Relaxed structures from a DFT study of Co on Ge's site at the Lomer edge dislocation in Ge (Fd-3m)

They can include metastable forms and reference structures, such as a clean host or a free molecule. Learned potentials proposed many of the starting structures, and made any amorphous part.

The defect in the dipole's cell (CoGe559, net moment 1 μB), relaxed in r2SCAN:
560
Lattice="19.962 -20.1924 -2.0262 19.9653 20.1924 1.9898 0 0 16.0607" pbc="T T T"
Ge 20.046 -18.034 -0.019
Ge 22.15 -16.589 -0.021
Ge 18.169 -16.547 -0.019
Ge 20.491 -12.265 -0.019
Ge 24.5 -12.266 -0.024
Ge 16.591 -12.203 -0.016
Ge 12.66 -12.081 -0.014
Ge 10.643 -10.764 -0.009
Ge 14.667 -10.756 -0.014
Ge 18.563 -10.783 -0.016
Ge 22.5 -10.813 -0.022
Ge 26.569 -10.844 -0.026
Ge 8.642 -6.776 -0.007
Ge 12.643 -6.767 -0.011
Ge 16.535 -6.577 -0.003
Ge 20.401 -6.471 -0.016
Ge 24.435 -6.444 -0.025
Ge 28.568 -6.314 -0.032
Ge 32.662 -6.308 -0.032
Ge 10.641 -5.476 -0.008
Ge 6.777 -5.269 -0.006
Ge 14.51 -5.256 -0.008
Ge 18.377 -5.012 0.005
Ge 22.347 -5.019 -0.015
Ge 26.418 -4.962 -0.028
Ge 34.818 -4.957 -0.033
Ge 30.614 -4.776 -0.029
Ge 9.394 -1.312 -0.008
Ge 11.887 -1.311 -0.008
Ge 5.633 -0.823 -0.004
Ge 15.653 -0.809 -0.01
Ge 1.603 -0.747 -0.002
Ge 19.696 -0.73 -0.009
Ge 23.72 -0.704 0.019
Ge 37.493 -0.691 -0.036
Ge 27.83 -0.554 -0.02
Ge 33.389 -0.552 -0.032
Ge 21.574 0.775 0.071
Ge 19.682 -19.443 1.989
Ge 22.333 -15.154 1.987
Ge 18.356 -15.128 1.989
Ge 20.394 -13.693 1.988
Ge 24.422 -13.734 1.984
Ge 16.52 -13.576 1.992
Ge 10.641 -9.427 1.997
Ge 14.667 -9.414 1.992
Ge 18.566 -9.387 1.991
Ge 22.503 -9.358 1.985
Ge 26.572 -9.34 1.982
Ge 30.609 -9.337 1.978
Ge 8.625 -8.109 2.001
Ge 12.658 -8.101 1.997
Ge 16.595 -7.965 1.995
Ge 20.494 -7.905 1.99
Ge 24.506 -7.911 1.985
Ge 28.589 -7.828 1.98
Ge 10.643 -4.174 2
Ge 6.866 -3.906 2.001
Ge 14.426 -3.893 1.998
Ge 18.206 -3.573 2.02
Ge 22.186 -3.572 1.985
Ge 26.297 -3.51 1.975
Ge 34.952 -3.494 1.975
Ge 30.616 -3.239 1.976
Ge 8.869 -2.601 1.999
Ge 12.417 -2.598 2.002
Ge 5.188 -2.221 2.004
Ge 16.102 -2.2 2.002
Ge 20.108 -2.08 2.032
Ge 24.13 -2.114 2.03
Ge 37.148 -2.11 1.971
Ge 28.256 -1.976 1.983
Ge 32.981 -1.97 1.976
Ge 8.269 1.972 2.002
Ge 13.004 1.976 1.997
Ge 4.102 2.113 2.006
Ge 17.168 2.137 2.003
Ge 25.141 2.193 2.014
Ge 36.062 2.224 1.973
Ge 28.832 2.6 1.982
Ge 32.382 2.606 1.977
Ge 10.635 3.239 1.998
Ge 6.298 3.497 2.001
Ge 14.97 3.501 1.993
Ge 19.092 3.615 1.986
Ge 23.029 3.565 2.03
Ge 26.818 3.887 1.99
Ge 34.385 3.91 1.975
Ge 30.606 4.176 1.98
Ge 8.618 7.829 1.999
Ge 12.666 7.827 1.995
Ge 16.742 7.922 1.991
Ge 20.758 7.91 1.993
Ge 24.657 7.971 1.986
Ge 28.592 8.102 1.982
Ge 10.644 9.336 1.996
Ge 14.678 9.347 1.993
Ge 18.749 9.364 1.991
Ge 22.686 9.391 1.987
Ge 26.585 9.419 1.984
Ge 24.731 13.579 1.985
Ge 16.828 13.738 1.992
Ge 20.857 13.696 1.989
Ge 22.895 15.131 1.987
Ge 18.918 15.157 1.99
Ge 21.11 2.083 2.195
Ge 20.046 -18.034 3.997
Ge 22.15 -16.588 3.994
Ge 18.17 -16.547 3.997
Ge 20.491 -12.265 3.996
Ge 24.5 -12.266 3.991
Ge 16.591 -12.204 3.999
Ge 12.66 -12.081 4.001
Ge 10.643 -10.764 4.006
Ge 14.667 -10.757 4.001
Ge 18.563 -10.784 3.998
Ge 22.5 -10.812 3.993
Ge 26.569 -10.844 3.99
Ge 8.64 -6.776 4.008
Ge 12.64 -6.769 4.003
Ge 16.526 -6.59 3.999
Ge 20.404 -6.472 3.994
Ge 24.434 -6.441 3.991
Ge 28.567 -6.313 3.988
Ge 32.661 -6.306 3.985
Ge 10.639 -5.477 4.007
Ge 6.776 -5.269 4.009
Ge 14.508 -5.259 4.004
Ge 18.366 -5.035 3.998
Ge 22.346 -5.014 3.994
Ge 26.42 -4.961 3.991
Ge 34.818 -4.957 3.983
Ge 30.613 -4.773 3.987
Ge 9.394 -1.312 4.007
Ge 11.887 -1.308 4.008
Ge 5.632 -0.823 4.012
Ge 15.66 -0.796 4.001
Ge 1.603 -0.747 4.013
Ge 23.627 -0.716 4.007
Ge 37.493 -0.691 3.979
Ge 27.836 -0.564 3.989
Ge 33.39 -0.551 3.982
Ge 19.845 -0.515 4.007
Ge 7.86 0.555 4.01
Ge 13.42 0.561 4.004
Ge 3.757 0.694 4.013
Ge 17.545 0.715 3.999
Co 21.701 0.729 3.968
Ge 25.569 0.744 3.995
Ge 35.618 0.826 3.98
Ge 29.367 1.303 3.984
Ge 31.858 1.316 3.985
Ge 10.638 4.777 4.005
Ge 6.432 4.96 4.009
Ge 14.842 4.962 4.002
Ge 18.89 5.036 3.997
Ge 22.895 5.044 3.995
Ge 26.742 5.26 3.989
Ge 34.475 5.272 3.983
Ge 30.611 5.48 3.985
Ge 8.589 6.31 4.007
Ge 12.689 6.31 4.004
Ge 16.814 6.46 4.001
Ge 20.85 6.474 3.997
Ge 24.729 6.6 3.993
Ge 28.609 6.77 3.99
Ge 32.61 6.779 3.984
Ge 14.681 10.849 4.002
Ge 18.75 10.817 3.999
Ge 22.688 10.788 3.994
Ge 26.583 10.76 3.992
Ge 24.66 12.207 3.993
Ge 16.751 12.271 4
Ge 20.76 12.268 3.996
Ge 12.671 12.367 4.004
Ge 23.081 16.55 3.995
Ge 19.1 16.592 3.998
Ge 21.204 18.037 3.995
Ge 21.119 2.046 5.767
Ge 19.682 -19.442 6.004
Ge 22.333 -15.154 6.002
Ge 18.356 -15.128 6.004
Ge 20.394 -13.693 6.003
Ge 24.423 -13.734 5.999
Ge 16.519 -13.576 6.007
Ge 10.641 -9.427 6.012
Ge 14.667 -9.415 6.007
Ge 18.565 -9.387 6.005
Ge 22.503 -9.358 6
Ge 26.572 -9.339 5.998
Ge 30.609 -9.336 5.996
Ge 8.625 -8.109 6.017
Ge 12.657 -8.101 6.011
Ge 16.595 -7.965 6.006
Ge 20.493 -7.905 6.001
Ge 24.506 -7.911 5.998
Ge 28.589 -7.827 5.997
Ge 10.641 -4.176 6.014
Ge 6.866 -3.906 6.017
Ge 14.423 -3.895 6.009
Ge 18.199 -3.582 5.977
Ge 22.182 -3.575 6.002
Ge 26.297 -3.513 6.006
Ge 34.952 -3.493 5.99
Ge 30.615 -3.237 5.997
Ge 8.868 -2.601 6.014
Ge 12.415 -2.6 6.014
Ge 5.188 -2.221 6.019
Ge 16.099 -2.203 6.001
Ge 20.098 -2.091 5.966
Ge 24.132 -2.123 5.971
Ge 37.148 -2.11 5.987
Ge 28.255 -1.977 5.995
Ge 32.981 -1.97 5.99
Ge 8.27 1.973 6.017
Ge 13.004 1.976 6.01
Ge 4.102 2.113 6.021
Ge 17.167 2.136 5.992
Ge 25.145 2.192 5.972
Ge 36.062 2.224 5.988
Ge 28.833 2.599 5.987
Ge 32.382 2.605 5.993
Ge 10.635 3.24 6.014
Ge 6.299 3.497 6.016
Ge 14.97 3.501 6.013
Ge 19.102 3.6 6.001
Ge 23.025 3.551 5.956
Ge 26.819 3.888 5.99
Ge 34.385 3.91 5.991
Ge 30.606 4.175 5.992
Ge 8.618 7.829 6.015
Ge 12.666 7.828 6.011
Ge 16.742 7.922 6.008
Ge 20.757 7.909 5.999
Ge 24.656 7.971 5.998
Ge 28.592 8.102 5.995
Ge 10.644 9.337 6.013
Ge 14.677 9.347 6.011
Ge 18.749 9.364 6.007
Ge 22.685 9.391 6.001
Ge 26.585 9.419 6.001
Ge 24.731 13.579 6
Ge 16.828 13.738 6.008
Ge 20.857 13.697 6.004
Ge 22.894 15.132 6.003
Ge 18.918 15.157 6.005
Ge 21.575 0.768 7.92
Ge 20.047 -18.033 8.012
Ge 22.151 -16.588 8.009
Ge 18.17 -16.546 8.012
Ge 20.491 -12.264 8.011
Ge 24.5 -12.266 8.007
Ge 16.591 -12.204 8.014
Ge 12.659 -12.082 8.016
Ge 10.641 -10.766 8.02
Ge 14.666 -10.757 8.015
Ge 18.563 -10.783 8.013
Ge 22.499 -10.813 8.007
Ge 26.569 -10.843 8.006
Ge 8.64 -6.779 8.025
Ge 12.641 -6.769 8.018
Ge 16.532 -6.581 8.005
Ge 20.399 -6.473 8.005
Ge 24.435 -6.445 8.007
Ge 28.568 -6.314 8.01
Ge 32.661 -6.306 8.002
Ge 10.64 -5.479 8.023
Ge 6.777 -5.27 8.024
Ge 14.509 -5.257 8.017
Ge 18.374 -5.017 7.993
Ge 22.346 -5.021 8.004
Ge 26.419 -4.964 8.01
Ge 34.818 -4.956 7.998
Ge 30.614 -4.775 8.002
Ge 9.393 -1.312 8.022
Ge 11.886 -1.311 8.022
Ge 5.632 -0.823 8.027
Ge 15.652 -0.81 8.01
Ge 1.603 -0.746 8.028
Ge 19.694 -0.734 8
Ge 23.721 -0.708 7.974
Ge 37.492 -0.691 7.994
Ge 27.831 -0.555 7.998
Ge 33.389 -0.551 7.997
Ge 7.86 0.555 8.024
Ge 13.42 0.558 8.016
Ge 3.757 0.695 8.028
Ge 17.531 0.707 7.998
Ge 25.596 0.815 7.994
Ge 35.617 0.826 7.996
Ge 29.362 1.315 7.998
Ge 31.856 1.316 8
Ge 10.639 4.778 8.021
Ge 6.433 4.96 8.024
Ge 14.842 4.961 8.017
Ge 18.902 5.031 8.004
Ge 22.864 5.004 7.977
Ge 26.737 5.253 7.995
Ge 34.474 5.272 7.999
Ge 30.608 5.478 7.998
Ge 8.59 6.311 8.023
Ge 12.689 6.312 8.021
Ge 16.815 6.454 8.016
Ge 20.85 6.477 8.006
Ge 24.71 6.571 7.987
Ge 28.604 6.767 8.002
Ge 32.607 6.778 7.999
Ge 14.681 10.85 8.018
Ge 18.751 10.818 8.013
Ge 22.687 10.787 8.008
Ge 26.583 10.76 8.007
Ge 24.66 12.207 8.008
Ge 16.751 12.271 8.016
Ge 20.76 12.269 8.012
Ge 12.671 12.368 8.02
Ge 23.08 16.549 8.011
Ge 19.101 16.592 8.013
Ge 21.204 18.037 8.011
Ge 19.682 -19.442 10.02
Ge 22.333 -15.153 10.018
Ge 18.356 -15.128 10.02
Ge 20.393 -13.692 10.018
Ge 24.423 -13.734 10.014
Ge 16.52 -13.575 10.023
Ge 10.64 -9.43 10.027
Ge 14.668 -9.411 10.019
Ge 18.564 -9.386 10.019
Ge 22.501 -9.359 10.015
Ge 26.572 -9.34 10.014
Ge 30.609 -9.336 10.013
Ge 8.62 -8.117 10.03
Ge 12.656 -8.101 10.026
Ge 16.598 -7.958 10.016
Ge 20.492 -7.904 10.015
Ge 24.504 -7.912 10.014
Ge 28.588 -7.828 10.014
Ge 10.639 -4.175 10.029
Ge 6.865 -3.907 10.031
Ge 14.418 -3.898 10.025
Ge 18.173 -3.62 10.013
Ge 22.158 -3.591 10.012
Ge 26.271 -3.491 10.009
Ge 34.949 -3.493 10.005
Ge 30.61 -3.238 10.009
Ge 8.867 -2.601 10.029
Ge 12.412 -2.6 10.03
Ge 5.187 -2.221 10.034
Ge 16.095 -2.207 10.02
Ge 20.059 -2.137 10.016
Ge 24.072 -2.099 10.006
Ge 37.147 -2.109 10.002
Ge 28.242 -1.965 10.009
Ge 32.978 -1.968 10.005
Ge 8.272 1.972 10.032
Ge 13.011 1.971 10.025
Ge 4.103 2.113 10.036
Ge 17.182 2.111 10.014
Ge 21.198 2.142 9.982
Ge 25.155 2.208 10.006
Ge 36.062 2.224 10.003
Ge 28.838 2.604 10.006
Ge 32.383 2.604 10.007
Ge 10.64 3.241 10.028
Ge 6.3 3.497 10.032
Ge 14.983 3.495 10.024
Ge 19.099 3.6 10.013
Ge 23.079 3.626 10.013
Ge 26.831 3.9 10.009
Ge 34.385 3.91 10.007
Ge 30.611 4.179 10.009
Ge 8.619 7.83 10.031
Ge 12.667 7.828 10.028
Ge 16.745 7.918 10.022
Ge 20.759 7.908 10.014
Ge 24.647 7.952 10.001
Ge 28.59 8.098 10.009
Ge 10.644 9.337 10.03
Ge 14.679 9.346 10.026
Ge 18.749 9.363 10.02
Ge 22.687 9.388 10.014
Ge 26.577 9.407 10.008
Ge 24.731 13.578 10.016
Ge 16.828 13.739 10.023
Ge 20.857 13.696 10.02
Ge 22.895 15.131 10.018
Ge 18.918 15.157 10.02
Ge 20.047 -18.034 12.027
Ge 22.151 -16.588 12.024
Ge 18.17 -16.546 12.027
Ge 20.49 -12.263 12.027
Ge 24.499 -12.266 12.022
Ge 16.59 -12.202 12.03
Ge 12.662 -12.077 12.033
Ge 10.642 -10.765 12.037
Ge 18.562 -10.781 12.029
Ge 22.498 -10.812 12.023
Ge 26.569 -10.845 12.02
Ge 14.671 -10.749 12.032
Ge 8.638 -6.78 12.036
Ge 12.639 -6.769 12.033
Ge 16.522 -6.594 12.03
Ge 20.397 -6.477 12.025
Ge 24.43 -6.444 12.022
Ge 28.558 -6.305 12.019
Ge 32.659 -6.306 12.015
Ge 10.637 -5.479 12.035
Ge 6.776 -5.27 12.038
Ge 14.507 -5.258 12.034
Ge 18.362 -5.038 12.028
Ge 22.341 -5.021 12.025
Ge 34.817 -4.956 12.013
Ge 26.402 -4.947 12.021
Ge 30.609 -4.773 12.017
Ge 9.393 -1.312 12.037
Ge 11.886 -1.312 12.038
Ge 5.633 -0.823 12.042
Ge 15.649 -0.816 12.03
Ge 1.603 -0.747 12.043
Ge 19.683 -0.738 12.026
Ge 23.725 -0.694 12.025
Ge 37.492 -0.691 12.009
Ge 27.831 -0.553 12.019
Ge 33.388 -0.552 12.013
Ge 7.861 0.555 12.04
Ge 13.42 0.556 12.034
Ge 3.757 0.694 12.043
Ge 17.527 0.702 12.029
Ge 21.571 0.751 12.027
Ge 25.603 0.824 12.024
Ge 35.617 0.826 12.011
Ge 29.363 1.317 12.015
Ge 31.856 1.316 12.016
Ge 10.642 4.777 12.036
Ge 6.433 4.96 12.04
Ge 14.851 4.955 12.032
Ge 18.914 5.026 12.026
Ge 22.888 5.044 12.024
Ge 26.742 5.258 12.019
Ge 34.475 5.273 12.014
Ge 30.612 5.481 12.017
Ge 8.591 6.31 12.038
Ge 12.694 6.307 12.034
Ge 16.823 6.45 12.03
Ge 20.855 6.485 12.027
Ge 24.728 6.597 12.023
Ge 28.609 6.77 12.02
Ge 32.611 6.781 12.016
Ge 26.576 10.746 12.021
Ge 18.752 10.816 12.029
Ge 22.689 10.783 12.024
Ge 14.68 10.851 12.032
Ge 24.66 12.204 12.023
Ge 16.752 12.27 12.03
Ge 20.762 12.266 12.026
Ge 12.67 12.368 12.034
Ge 23.08 16.55 12.026
Ge 19.099 16.592 12.028
Ge 21.203 18.037 12.025
Ge 19.682 -19.443 14.035
Ge 22.332 -15.154 14.033
Ge 18.355 -15.128 14.035
Ge 20.393 -13.693 14.033
Ge 24.422 -13.734 14.029
Ge 16.519 -13.575 14.037
Ge 10.642 -9.426 14.043
Ge 14.671 -9.408 14.042
Ge 18.565 -9.385 14.038
Ge 22.502 -9.358 14.031
Ge 26.572 -9.34 14.027
Ge 30.61 -9.338 14.021
Ge 8.626 -8.108 14.046
Ge 12.659 -8.099 14.043
Ge 16.6 -7.955 14.047
Ge 20.492 -7.902 14.037
Ge 24.505 -7.912 14.03
Ge 28.588 -7.828 14.023
Ge 10.638 -4.177 14.043
Ge 6.865 -3.907 14.046
Ge 14.418 -3.898 14.043
Ge 18.174 -3.62 14.039
Ge 22.159 -3.589 14.034
Ge 26.27 -3.49 14.032
Ge 34.95 -3.493 14.021
Ge 30.61 -3.238 14.025
Ge 8.867 -2.601 14.045
Ge 12.412 -2.601 14.046
Ge 5.187 -2.221 14.049
Ge 16.096 -2.207 14.044
Ge 20.059 -2.137 14.041
Ge 24.071 -2.096 14.049
Ge 37.147 -2.11 14.017
Ge 28.241 -1.965 14.031
Ge 32.978 -1.968 14.021
Ge 8.272 1.972 14.048
Ge 13.012 1.971 14.042
Ge 17.182 2.112 14.042
Ge 25.155 2.209 14.039
Ge 36.063 2.224 14.019
Ge 28.838 2.603 14.024
Ge 32.383 2.604 14.024
Ge 10.64 3.241 14.044
Ge 6.3 3.497 14.047
Ge 14.983 3.496 14.042
Ge 19.099 3.602 14.043
Ge 23.081 3.629 14.041
Ge 26.831 3.9 14.03
Ge 34.385 3.91 14.022
Ge 30.611 4.179 14.025
Ge 8.619 7.829 14.045
Ge 12.668 7.826 14.041
Ge 16.744 7.92 14.036
Ge 20.759 7.91 14.037
Ge 24.65 7.955 14.041
Ge 28.591 8.099 14.029
Ge 10.646 9.333 14.042
Ge 14.679 9.346 14.036
Ge 18.749 9.364 14.037
Ge 22.688 9.389 14.034
Ge 26.58 9.409 14.036
Ge 24.73 13.578 14.03
Ge 16.827 13.738 14.038
Ge 20.857 13.696 14.034
Ge 22.894 15.131 14.032
Ge 18.917 15.157 14.035
Ge 4.103 2.113 14.051
Ge 21.201 2.147 14.064
Ge 35.617 0.826 16.026
Ge 29.363 1.315 16.033
Ge 31.856 1.315 16.032
Ge 14.843 4.961 16.047
Ge 18.898 5.04 16.043
Ge 26.738 5.253 16.043
Ge 34.474 5.273 16.029
Ge 30.609 5.48 16.033
Ge 12.69 6.309 16.047
Ge 16.814 6.458 16.042
Ge 20.851 6.48 16.047
Ge 28.605 6.768 16.038
Ge 32.609 6.78 16.03
Ge 14.681 10.848 16.045
Ge 18.751 10.818 16.045
Ge 22.688 10.787 16.041
Ge 26.584 10.76 16.037
Ge 24.66 12.207 16.038
Ge 16.751 12.271 16.045
Ge 20.76 12.268 16.041
Ge 12.671 12.366 16.047
Ge 23.08 16.549 16.041
Ge 19.099 16.591 16.043
Ge 21.203 18.037 16.04
Ge 7.861 0.555 16.056
Ge 13.42 0.558 16.052
Ge 3.758 0.694 16.059
Ge 17.532 0.709 16.061
Ge 25.596 0.818 16.054
Ge 10.639 4.777 16.052
Ge 6.432 4.96 16.055
Ge 22.87 5.013 16.069
Ge 8.589 6.309 16.052
Ge 24.715 6.577 16.056
